Simulation summary

At the scalar-relativistic ωB97M-V level, an isolated neutral Mo–La atom pair (collision: head-on, energy: CM frame, electronic state: lowest found) (remark: not checked against measurements) shows a classical turning point at 1 eV of 1.836 angstrom, a classical turning point at 3 eV of 1.768 angstrom, a classical turning point at 10 eV of 1.633 angstrom, a classical turning point at 30 eV of 1.452 angstrom, a classical turning point at 100 eV of 1.208 angstrom and a classical turning point at 300 eV of 0.967 angstrom.
At the LDA + Landauer transport level, the Σ11 (113) twin boundary in B20 CoSi (remark: the same calculation in r2SCAN missed its lab check on pure metals' clean boundaries; sensitive to the cell, as the crystal has few channels; its magnetic state is unsure) shows an AR_↑ of 65.6 fΩ m² and a RA_↓ of 65.6 fΩ m².
According to PBE0-D3(BJ)//ωB97X-D3(BJ), vapor-phase SnF4(C2H4) splitting into neutral SnF4 and C2H4 fragments (remark: not checked against measurements) has a bond dissociation energy D_0 of 0.37 eV.
At the PBEsol level, gadolinium-doped Hf0.5Zr0.5O2 in the polar Pca2_1 phase, Gd on 12.5% of cation sites with compensating V_O on 3.12% of O sites (zero stress, one Hf14Zr14Gd4O62 special quasirandom structure (SQS)) shows a mean static dielectric constant at fixed strain of 25.8, a static dielectric constant along the long a axis at fixed strain of 22.0, a b-axis static k value at fixed strain of 26.2 and a static relative permittivity ε_r along the polar c-axis at constant strain of 29.3.
According to LAK on r2SCAN geometries, an O atom (bonded to 2 Ga and 1 Zn; 2.92 Å from the defect) at interstitial H (charge -1; as a hydroxyl; nearest metals Ga at 2.4 Å, In at 2.5 Å, In at 2.6 Å, In at 2.8 Å and Ga at 3.0 Å) in a-InGaZnO4 (low density, 4.75 g/cc) (remark: such values missed their lab check; a learned potential made the glass; it may ionize in a larger cell; metals trap two of the electrons, and in HSE06 such forms are almost never as stable as charge +1) has a C_Q (e²qQ/h) of ¹⁷O of 4.16 MHz.
At the optB88-vdW//r2SCAN+rVV10 level, an inhibitor layer of butanethiol (bound by BuSH + F* → C4H9S* + HF) on amorphous HfO2 with 6.7 F per nm² (1.19 nm² cell) (remark: r2SCAN+rVV10 missed its lab check on layers' densities and losses; one patch of a glass that a learned potential made; sensitive to the site; the slab has a lower form; this layer may not form) shows a differential reaction energy per molecule between coverages of 0 and 0.8 nm⁻² of -0.01 eV, a differential reaction energy per molecule between coverages of 0.8 and 1.7 nm⁻² of 0.18 eV, a differential reaction energy per molecule between coverages of 1.7 and 2.5 nm⁻² of 0.05 eV and a differential reaction energy per molecule between coverages of 2.5 and 3.3 nm⁻² of 0.53 eV.
At the transition-state theory on HSE06-D3(BJ)//r2SCAN+rVV10 level, the reaction Si3H8(g) → Si2H5* + SiH3* (dissociative adsorption; Si2H5 goes to the Ge atom and SiH3 to the Si atom) at the two atoms of one dimer (bare Si and bare Ge) on Si(001)-(2×1) with all other surface sites capped by H (surface supercell of 2.36 nm²) (remark: r2SCAN+rVV10 missed its lab check on barriers) shows a log10 of the rate coefficient in s⁻¹ for crossing the barrier out of the adsorbed state at 800 °C of 10.9 and a log10 of the rate coefficient in s⁻¹ for crossing the barrier out of the adsorbed state at 1000 °C of 11.2.
At the r2SCAN+rVV10 level, wurtzite GaN alloyed with Gd at 33.3% of the cation sites ((0001) film, -1% biaxial strain, one Ga32Gd16N48 SQS) (remark: not checked against measurements) shows a lattice parameter a of 3.370 angstrom and a lattice parameter c of 5.410 angstrom.
According to transition-state theory on HSE06-D3(BJ)//r2SCAN+rVV10, HfCl4 adsorbed on a full inhibitor layer of butanoic acid (bound by nPrCOOH + OH* → C4H7O2* + H2O; 3.4 per nm²) on amorphous SiO2 with 4.1 OH per nm² (1.45 nm² cell, gas at 10 Pa) (remark: not checked against measurements; one patch of a glass that a learned potential made; the slab has a lower form; with estimated vibrations) has a log₁₀ of the equilibrium fractional surface coverage of the undissociated molecule at 250 °C, reactions excluded of 0.0.
According to r2SCAN+rVV10, anatase TiO2 (110) (bulk I41/amd, free-standing slab, 12 cation layers) (nothing adsorbed on either face) (remark: not checked against measurements; the k-mesh can miss a band edge) has an electron affinity from the bulk CBM, averaged over both surfaces of 4.75 eV.
According to HSE06 on r2SCAN geometries, an In atom (neighbours O at 2.14, 2.15, 2.17, 2.17 and 2.45 Å; nearest metal Ga at 3.16 Å; 2.24 Å from the defect) at an O vacancy (charge +1; the missing O was bonded to 3 In and 1 Zn; nearest metals In at 2.1 Å, Zn at 2.2 Å, In at 2.2 Å, In at 2.6 Å and Ga at 3.3 Å) in a-In–Ga–Zn–O with cation ratio In:Ga:Zn = 2:1:1 (remark: a learned potential made the glass; it may ionize in a larger cell; this form is never the stable one in HSE06) has an integrated s spin density within the atom's PAW sphere of 0.051 electrons, a n_p↑ − n_p↓ within the atomic PAW sphere of 0.023 electrons and a d-projected spin population within the atomic PAW sphere of 0.004 electrons.
According to transition-state theory on rev-vdW-DF2//r2SCAN+rVV10, the reaction MoCl5 → MoCl5* (between the inhibitors) at a full inhibitor layer of C6H6 (bound by C6H6 → C6H5* + ½ H2; 2.7 per nm²) on bare W(110) (1.48 nm² cell, gas at 10 Pa) (remark: not checked against measurements; each molecule is taken to wait as the bound ion; from a constrained structure, not a true saddle; the adsorbed precursor is ionized, so this holds only at about one per cell; the inhibitors move aside, over an unknown barrier; the product can fall back, so it assumes a further step that takes 1 s; the top may be a constrained point on the way into the layer; with estimated vibrations) has a log10 of the net rate per site in s⁻¹ at 250 °C, ignoring competing reactions of -0.8, a log10 of the net rate per site in s⁻¹ at 400 °C, ignoring competing reactions of -2.7 and a log10 of the net rate per site in s⁻¹ at 550 °C, ignoring competing reactions of -4.7.